DFT results

crystal  symmetry  system  method  remark  charge-state 0 formation energy (EF at the VB maximum) [eV]
La3BO3N2  Pnma  F on O's site, site 4c at 0.47 0.25 0.11, in the growth that favours it most  r2SCAN with HSE06 band edges  further charges may be stable  0.16